We ran r²SCAN+rVV10 shifted to the HSE06 gap on C4H4CuN3O3 (space group Pnma) and found that its refractive index n along [100] at λ = 589 nm is 1.95, its refractive index along the b axis at 589 nm is 2.77 and its refractive index along the c axis at 589 nm is 1.85.

We ran r2SCAN on TlMnAs3S6 (space group P31c) and found that its electron band mass is 1.40 m_e.